DFT results

| crystal | symmetry | functional | remark | formation energy [eV per atom] |
|---|---|---|---|---|
| CdMgSTe | Amm2 | DFT (r2SCAN) | doubtful: it relaxed to a cell whose proportions differ from the given one's by over 8% | -0.84 |
| Ta2TiNb3C6 | P3m1 | hybrid DFT (HSE06) | doubtful: it includes the strain energy of another functional's geometry | -0.15 |
| Sn2Y2Ba2O | I4/mmm | MACE-MPA-0+D3(BJ) (machine-learned potential) | - | -1.50 |
| AlNi3CuTi | Amm2 | DFT-PBEsol | - | -0.40 |